Calculated properties

an extra Sb atom in phosphosilicate glass with one P to eight Si, charge 0, mean over cells by DD-PBE0 on r2SCAN geometries (remark: not checked against measurements; the glass is a bond-switching model; a lower path may be missing) => barrier to migrate 10 Å from its lowest site 2.16 eV
Rh atom dissolved interstitially in amorphous As2Se3, charge state +1, averaged over cells by DD-PBE0 on r2SCAN geometries (remark: the same calculation in r2SCAN missed its lab check; a learned potential made the glass; the guest binds to a flaw of the glass in some cells; a lower path may be missing) => barrier to migrate 10 Å from its lowest site 1.75 eV
Mg atom dissolved interstitially in amorphous SrTiO3, charge state +2, averaged over cells by PBEsol on r2SCAN geometries (remark: not checked against measurements; a learned potential made the glass) => barrier to migrate 10 Å from its lowest site 1.99 eV
extra Mg atom in amorphous SiOₓ with x = 1.75, charge state 0, averaged over cells by PBEsol on r2SCAN geometries (remark: not checked against measurements; the glass is a bond-switching model; an electronic state is unsure) => barrier to migrate 10 Å from its lowest site 2.28 eV
Ni atom dissolved interstitially in amorphous Y2O3, charge state +1, averaged over cells by r2SCAN+rVV10 on r2SCAN geometries (remark: not checked against measurements; a learned potential made the glass; a lower path may be missing) => barrier to migrate 10 Å from its lowest site 2.54 eV
interstitial Ni atom in Si-rich hydrogenated amorphous silicon nitride (a-SiN:H) containing 13 at.% H, charge state 0, averaged over cells by HSE06 on r2SCAN geometries (remark: not checked against measurements; the glass is a bond-switching model) => barrier to migrate 10 Å from its lowest site 1.90 eV
an extra Ir atom in amorphous Ta2O5, charge +3, mean over cells by r²SCAN (remark: not checked against measurements; a learned potential made the glass; may be too low, as a lower state was found) => barrier to migrate 10 Å from its lowest site 2.73 eV
an extra Rh atom in amorphous TiO2, charge +3, mean over cells by r2SCAN+rVV10 on r2SCAN geometries (remark: not checked against measurements; a learned potential made the glass) => barrier to migrate 10 Å from its lowest site 3.27 eV
Ru atom dissolved interstitially in amorphous SnO2, charge state +4, averaged over cells by PBEsol on r2SCAN geometries (remark: not checked against measurements; a learned potential made the glass; charge or spin leaves the guest in some cells; an electronic state is unsure; a saddle is unconfirmed; a lower path may be missing) => barrier to migrate 10 Å from its lowest site 7.77 eV
La atom dissolved interstitially in amorphous SnO2, charge state +3, averaged over cells by r²SCAN (remark: not checked against measurements; a learned potential made the glass) => barrier to migrate 10 Å from its lowest site 4.98 eV
Sn atom dissolved interstitially in amorphous In2O3, charge state +4, averaged over cells by HSE06 on r2SCAN geometries (remark: not checked against measurements; a learned potential made the glass; a lower path may be missing) => barrier to migrate 10 Å from its lowest site 3.47 eV
Y atom dissolved interstitially in amorphous La2O3, charge state +3, averaged over cells by r²SCAN (remark: not checked against measurements; a learned potential made the glass; a saddle is unconfirmed; the glass settles at the lowest site, which raises the barrier; a lower path may be missing) => barrier to migrate 10 Å from its lowest site 5.66 eV
single Sn impurity in organosilicate low-k glass (SiCOH) with one methyl group for each three Si, charge state 0, averaged over cells by HSE06 on r2SCAN geometries (remark: not checked against measurements; the glass is a bond-switching model; an electronic state is unsure) => barrier to migrate 10 Å from its lowest site 2.12 eV
an extra Rh atom in organosilicate glass (SiCOH) with CH2 as a quarter of its bridges, charge 0, mean over cells by r²SCAN (remark: not checked against measurements; the glass is a bond-switching model) => barrier to migrate 10 Å from its lowest site 1.24 eV